First-principles data

bare β-Si3N4(0001), surface Si atom (bonded to 3 N, and to C of the adsorbate; 0.2 Å below the adsorbate-free surface's top heavy atom) beside intact adsorbed Pt(MeCp)Me3, coverage 0.67 per nm²; r²SCAN on r²SCAN+rVV10 geometries (remark: the surface is metastable, as it has a lower form; partly dissociated, with a bond stretched by over 18%; at best metastable, as a reacted form is lower); atoms-in-molecules (AIM) charge on Si in the ground state 2.99 e; Bader atomic charge q(Si) in the core-hole final state, hole charge counted 2.64 e
clean C54-TiSi₂(001), surface Si atom (bonded to 2 Si and 3 Ti, and to O and C of the adsorbate; level with the adsorbate-free surface's top heavy atom; one of 2 alike) beside intact adsorbed Mo(CO)6, surface concentration Γ = 0.64 nm⁻²; r²SCAN on r²SCAN+rVV10 geometries (remark: the thin slab distorts; the surface is metastable, as it has a lower form; at best metastable, as a reacted form is lower); atoms-in-molecules (AIM) charge on Si in the ground state 0.47 e; Bader atomic charge q(Si) in the core-hole final state, hole charge counted -0.11 e; CLS_max − CLS_min for Si 2p3/2 over like atoms (initial state) 0.08 eV
bare CoSi2(111), ending in a Si-Co-Si trilayer, surface Si atom (bonded to 3 Co and 3 Si, and to Ta of the adsorbate; level with the adsorbate-free surface's top heavy atom) beside intact adsorbed TaF5, coverage 0.91 per nm²; r²SCAN on r²SCAN+rVV10 geometries (remark: partly dissociated, with a bond stretched by over 18%); atoms-in-molecules (AIM) charge on Si in the ground state 0.49 e; Bader atomic charge q(Si) in the core-hole final state, hole charge counted -0.40 e
quartz (SiO₂) in No. 154, complex formed by silicon-site magnesium and silicon-site zirconium, defect charge of -2; r2SCAN; atoms-in-molecules (AIM) charge of one silicon atom 4.8 Å from the defect's center 3.22 e; atoms-in-molecules (AIM) charge of one oxygen atom 4.9 Å from the defect's center -1.62 e
zinc-blende GaAs in F-43m, Si on As's site next to Si on Ga's site, charge 0, atom: Si with 1 Si at 2.34 Å and 3 Ga at 2.40 Å, part of the defect; r2SCAN; QTAIM atomic charge of Si in the ground state 0.08 e
hafnon (HfSiO₄), complex formed by oxygen-site nitrogen and silicon on the hafnium site, defect charge of -1; r2SCAN; atoms-in-molecules (AIM) charge of one silicon atom 0.9 Å from the defect's center 3.14 e; atoms-in-molecules (AIM) charge of one oxygen atom 1.9 Å from the defect's center -1.59 e; 2-atom average of the O net atomic charge (Bader) at 2.1 Å from the defect center -1.59 e; atoms-in-molecules (AIM) charge of one silicon atom 2.5 Å from the defect's center 3.15 e; atoms-in-molecules (AIM) charge of one hafnium atom 2.5 Å from the defect's center 2.68 e; Bader charge of one O atom 2.9 Å from the defect center (lower value of the 2 types at that distance) -1.53 e
a-Ta₂O₅ (4.7 OH/nm²), Si atom (in C5H16NSi, which has no bond to the surface; bonded to 3 C and N) of reacted SiMe3(NMe2) (turned into C5H16NSi (with H from the slab, with no bond to the surface)), surface concentration Γ = 0.79 nm⁻²; r²SCAN on r²SCAN+rVV10 geometries (remark: one small patch, and a learned potential made the glass; the surface is metastable, as it has a lower form; other products may be lower); atoms-in-molecules (AIM) charge on Si in the ground state 2.83 e; Bader atomic charge q(Si) in the core-hole final state, hole charge counted 1.99 e; core-hole-induced increase in the adsorbate's Bader electron count (overestimates CT) 0.07
bare 4H-SiC(11-20), surface Si atom (bonded to 3 C, and to F of the adsorbate; level with the adsorbate-free surface's top heavy atom) beside reacted HF (split into F (on Si) and H (on C)), coverage 0.93 per nm²; r²SCAN on r²SCAN+rVV10 geometries (remark: other products may be lower); atoms-in-molecules (AIM) charge on Si in the ground state 2.93 e; Bader atomic charge q(Si) in the core-hole final state, hole charge counted 2.25 e
an extra Si atom in amorphous Hf41Si11N48, relaxed from the largest voids, mean over sites; r2SCAN (remark: a learned potential made the glass); Q_B(Si) at the TS of the lowest-E_a hop -0.08 e; volume assigned to silicon by Bader partitioning at the transition state of the lowest-activation-energy hop 19.6 Å^3; local magnetic moment of Si at the transition state of the lowest-barrier jump 0 μB; first-neighbor distance of Si at the saddle of the hop with the lowest activation energy 1.90 Å
tetragonal IrO₂ in No. 136, Siᵢ migration; r2SCAN; Bader charge of Si in the lowest-energy configuration 3.26 e; μ(Si) in the lowest-energy state 0 μB; ground-state relaxation volume 15.3 Å^3; d_min(Si-O) in the lowest-energy configuration 1.67 Å
α-quartz GeO₂, complex formed by germanium-site silicon and germanium-site silicon, charge 0, atom: Si with 4 O at 1.62 to 1.63 Å, part of the defect; r2SCAN; QTAIM atomic charge of Si in the ground state 3.24 e
hexagonal TaN in No. 189, nitrogen-site silicon; r2SCAN; Si Bader charge -0.41 e; Si magnetic moment 0 μB; Ω_rel 13.3 Å^3; minimum Si-Ta distance 2.26 Å; minimum Si-N distance 2.83 Å
a-Al₂O₃ (7.2 OH/nm²), Si atom (bonded to 2 H and 2 N) of intact adsorbed SiH2(NEt2)2, surface concentration Γ = 0.45 nm⁻²; r²SCAN on r²SCAN+rVV10 geometries (remark: one small patch, and a learned potential made the glass; the surface is metastable, as it has a lower form); atoms-in-molecules (AIM) charge on Si in the ground state 2.85 e; Bader atomic charge q(Si) in the core-hole final state, hole charge counted 2.37 e; core-hole-induced increase in the adsorbate's Bader electron count (overestimates CT) 0.13
hydroxylated monoclinic ZrO₂(-111) surface (4.5 bridging OH/nm²), Si atom (bonded to 2 H and 2 N, and to O of the surface) of intact adsorbed SiH2(NEt2)2, surface concentration Γ = 0.75 nm⁻²; r²SCAN on r²SCAN+rVV10 geometries (remark: a bond of the surface opens); atoms-in-molecules (AIM) charge on Si in the ground state 2.97 e; Bader atomic charge q(Si) in the core-hole final state, hole charge counted 2.58 e; core-hole-induced increase in the adsorbate's Bader electron count (overestimates CT) 0.33
Cl/Si₀.₅Ge₀.₅(100)-(2×1) with two Cl per dimer, one on each atom, surface Si atom (bonded to 2 Si and Ge, and to F of the adsorbate; 3.5 Å below the adsorbate-free surface's top heavy atom) beside reacted F2 (split into 2 × F (on Si)), surface concentration Γ = 0.82 nm⁻²; r²SCAN on r²SCAN+rVV10 geometries (remark: one random arrangement of the alloy; other products may be lower); atoms-in-molecules (AIM) charge on Si in the ground state 0.86 e; Bader atomic charge q(Si) in the core-hole final state, hole charge counted -0.13 e
Si atom inserted into amorphous NbN, largest-void insertion with ionic relaxation, mean of the per-site values; r2SCAN (remark: a learned potential made the glass); Bader charge of Si at rest 1.10 e; Bader volume of Si at its equilibrium site 11.8 Å^3; atomic magnetic moment of Si at a local energy minimum 0 μB; shortest Si–X distance (X = any atom), relaxed geometry 1.78 Å